First-principles data

CaCuSb [P6_3/mmc], H_i (q = 0) center, 24-atom supercell | r²SCAN | max. displacement of host atoms 0.266 angstrom